Simulation summary

| Crystal | Symmetry | System | Method | E$_{strained}$ − E$_{unstrained}$ [meV per atom] | Mean in-plane normal stress in the tension-positive convention [GPa] |
|---|---|---|---|---|---|
| MgZnTe2 | P-4m2 | +2.4% biaxial strain in the (110) plane, other dimensions held | PET-OMAD-S (machine-learned potential) | 9.287 | 1.925 |